Calculated properties

1. c-boron nitride, Co_B, charge 0, spin 1, about Cs symmetry, nucleus: N with 3 B at 1.51 to 1.55 Å and 1 Co at 1.78 Å, 1.78 Å from the atom with the most spin, mean of 2 alike: HSE isotropic ¹⁴N hyperfine coupling a 2.93 MHz, axial ¹⁴N hyperfine coupling b (A∥ = a + 2b) 2.12 MHz, quadrupole coupling eQVzz/h of ¹⁴N -0.95 MHz, field-gradient asymmetry η 0.40, net spin on the atom (in its Voronoi cell) 0.060 electrons, net s spin on the atom (in its PAW sphere) 0.002 electrons
2. zincblende gallium phosphide, O_P–Si_Ga, charge +1, spin 1/2, about Cs symmetry, nucleus: P with 4 Ga at 2.33 to 2.38 Å, 2.33 Å from the atom with the most spin, mean of 2 alike: DD-PBE0 on HSE06 geometries (remark: this charge is never the stable one) net spin on the atom (in its Voronoi cell) 0.034 electrons
3. amorphous indium gallium zinc oxide with an atomic ratio of In:Ga:Zn = 3:2:1, O atom (neighbours Ga at 1.87 Å (which has 4 O), Zn at 1.91 Å (3 O), In at 2.18 Å (5 O), In at 2.48 Å (6 O); 2.47 Å from the defect) at an O vacancy (charge +2; the missing O was bonded to 2 In, 1 Ga and 1 Zn; nearest metals In at 2.3 Å, In at 2.3 Å, Ga at 2.3 Å, Zn at 2.4 Å and Ga at 3.6 Å): r²SCAN (remark: not checked against measurements; a learned potential made the glass; includes a lasting rearrangement of the glass; without the cell's charged background, about 0.2 eV higher per unit of positive charge; with the core hole its sign may differ) initial-state O 1s binding-energy shift (relative to its element's mean in the defect-free film) 1.41 eV, initial-state O 1s binding-energy shift (relative to the same atom without the defect) 1.02 eV
4. amorphous indium gallium zinc oxide with an atomic ratio of In:Ga:Zn = 5:1:3, Zn atom (bonded to 4 O; 2.48 Å from the defect) at an O vacancy holding two H (charge +2; as one H on metal and a hydroxyl; the missing O was bonded to 2 In, 1 Ga and 1 Zn; nearest metals In at 2.2 Å, Zn at 2.2 Å, In at 2.3 Å, Ga at 2.3 Å and In at 3.4 Å): r²SCAN (remark: such values missed their lab check; a learned potential made the glass; the sign means little, as η is near 1) quadrupole coupling C_Q of ⁶⁷Zn 28.0 MHz, field-gradient asymmetry η 0.90
5. zincblende gallium arsenide, Be_Ga–N_As, charge -1, atom: Be with 1 N at 1.77 Å and 3 As at 2.43 to 2.44 Å, part of the defect: r²SCAN Bader charge of Be (ground state) 1.60 e
6. rutile (titanium dioxide), Ga_Ti, M_tot = 2 μ_B at q = +1, M_tot = 1 μ_B at q = 0: HISS (remark: depends on the cell's size; from an extrapolated curve; such values missed their lab check) relaxation energy (charge +1, from the geometry of charge 0) 1.49 eV, Huang Rhys factor (charge +1, from the geometry of charge 0) 38
7. HCl-induced splitting of In(OH)F(H₂O)-NHIn(OH)₂(H₂O) (InN model cluster) at its In–N bond under aqueous conditions, 3 more waters included explicitly, 1 mol dm⁻³ etchant with its components already associated, metal first takes up the new ligand: ωB97M-V/SMD//B3LYP-D4 (remark: this method missed its lab check; includes the metal's uptake of water; the metal may hold too few waters; forms with a further bridge, which can be much lower, were left out) Gibbs energy of the reactant complex relative to the separated reactants (25 °C) -95.1 kJ/mol, Gibbs energy of the intermediate relative to the separated reactants (with the bond whole and a new group other than water on the metal, 25 °C) -113.6 kJ/mol, Gibbs energy of the second transition state relative to the separated reactants (In-N breaks and H transfer, 25 °C) -47.6 kJ/mol, Gibbs energy of the product complex relative to the separated reactants (25 °C) -121.7 kJ/mol
8. amorphous In-Ga oxide (In:Ga = 1:2), O atom (neighbours Ga at 1.85 Å (which has 5 O), Ga at 1.98 Å (5 O), In at 2.23 Å (6 O)), defect-free, quenched sample 7, 1 eV broadening, energy scale calibrated to ZnO's measured peak: r2SCAN with a full core hole (remark: such values missed their lab check; a learned potential made the glass) onset of the O K-edge absorption (where the cross-section reaches 0.25 Mb) 531.74 eV, centroid of the O K-edge absorption (over 528 to 548 eV) 538.80 eV, peak energy of the O K-edge absorption (1st of 5 peaks) 533.5 eV, peak energy of the O K-edge absorption (2nd of 5 peaks) 535.1 eV, peak energy of the O K-edge absorption (3rd of 5 peaks) 539.0 eV, peak energy of the O K-edge absorption (4th of 5 peaks) 542.7 eV
9. a-Ga₂O₃, Ga atom (bonded to 4 O; 3.16 Å from the defect) at an O vacancy holding one H (charge +1; as H on metal; the missing O was bonded to 3 Ga; nearest metals Ga at 1.9 Å, Ga at 1.9 Å, Ga at 2.2 Å, Ga at 3.2 Å and Ga at 3.4 Å): LAK on r2SCAN geometries (remark: such values missed their lab check; a learned potential made the glass) quadrupole coupling C_Q of ⁷¹Ga 26.2 MHz
10. clean Ir(111), band of the in-plane vibration of H bonded to three Ir (the lower in wavenumber of 2 such; one mode per cell) at the reacting site after the step Ru(EtCp)2 → C14H17Ru* + H* (Ru(EtCp)2 dissociates at a C-H bond of an ethyl's CH3), cell area 1.0 nm²: GGA-PBEsol (remark: not checked against measurements; the product may have lower forms) infrared intensity (per cell, field normal to the surface) 0.0 km/mol
11. monoclinic zirconia (#14), C_O–Sr_Zr, charge +2, on the O site with 3 Zr at 2.05 to 2.16 Å, atom: Sr with 6 O at 2.34 to 2.48 Å and 1 C at 2.95 Å, part of the defect: PBEsol ΔSCF on r2SCAN geometries (remark: such values missed their lab check, which had only other elements) core-level Sr 3d binding-energy shift (relative to Sr on Zr's site at charge -2) 1.85 eV
12. Si₂N₂O (disilicon dinitride oxide), knocked-on nitrogen atom, sinoite structure, c < b < a, PKA bonded to 3 Si, 200-atom supercell, 0 K, recoil away from a neighbor about 3° off their bond axis, 60° from the direction to a bonded neighbor, 14° from the c axis, impact parameter 1.1 Å with the N atom 2.5 Å ahead, single trajectory, PKA energy 15.7 eV: r2SCAN molecular dynamics distance of the struck atom from its site (at 2.29 fs) 0.33 Å, distance of the struck atom from its site (at 3.83 fs) 0.54 Å, distance of the struck atom from its site (at 5.42 fs) 0.74 Å, distance of the struck atom from its site (at 8.02 fs) 1.03 Å, distance of the struck atom from its site (at 12.06 fs) 1.40 Å, distance of the struck atom from its site (at 17.18 fs) 1.72 Å